First-principles data

Calculations on calcite-type gallium borate (space group No. 167) with G0W0 with the Bethe-Salpeter equation (from r2SCAN) yield a calculated optical band gap (G0W0-BSE) of 6.75 eV, a lowest direct exciton energy (G0W0+BSE) of 6.75 eV and a calculated electron–hole binding energy counted in the optical gap E$_{opt}$ of 0.51 eV.

With G0W0 with the Wannier-Mott model (from r2SCAN), we obtain for ordered Mg$_{0.5}$Zn$_{0.5}$S (space group No. 26) (remark: with the Wannier-Mott model standing in for that equation) a calculated optical band gap (G0W0-BSE) of 4.36 eV.

Calculations on Ga$_{2}$B$_{3}$P$_{5}$O$_{20}$ (space group No. 5) with G0W0 with the Bethe-Salpeter equation (from r2SCAN) yield a calculated optical band gap (G0W0-BSE) of 8.30 eV, a lowest direct exciton energy (G0W0+BSE) of 8.35 eV and a calculated electron–hole binding energy counted in the optical gap E$_{opt}$ of 1.18 eV.

With G0W0 with the Bethe-Salpeter equation (from r2SCAN), we obtain for berlinite-type boron phosphate (remark: estimated for the indirect exciton, with the direct one at 10.12 eV) a calculated optical band gap (G0W0-BSE) of 9.98 eV.